Computed values

r2SCAN on HSE06 geometries run on wurtzite gallium nitride, As substituting for N adjacent to Mn substituting for Ga, charge +2, spin 1, about C3v symmetry, nucleus: Mn with 3 N at 1.80 to 1.81 Å and 1 As at 2.23 Å, part of the defect and with the most spin (remark: transition-metal guests' couplings missed their lab check; the orbital term is left out, and may be large) finished: A_iso(⁵⁵Mn) = -31.2 MHz, dipolar part T of the ⁵⁵Mn hyperfine interaction (A∥ = a_iso + 2T) = 39.4 MHz